DFT results

1. cubic Ir-Co compound IrCo3 [Pm-3m]: SCAN total magnetic moment per atom 1.56 Bohr magnetons per atom
2. trigonal NbSSe [P3m1]: GFN1-xTB (tight binding) average volume per atom 16.2 Å³/atom
3. Ba3PBi [P63/mmc]: GGA-PBE ρ_calc 5.073 g/cm³, average nearest-neighbor distance ⟨dNN⟩ 3.247 angstrom, length of lattice vector a 8.164 angstrom, cell length c 7.393 angstrom, mean distance between the phosphorus site and the 6 closest atoms 3.039 angstrom
4. InAlS3 [Cm], -2% uniaxial strain along [010]: PBE+D3(BJ) mh* (harmonic average over directions) 0.605 m_0, strain energy 2.442 meV/atom, uniaxial stress (+ tensile, − compressive) -1.894 GPa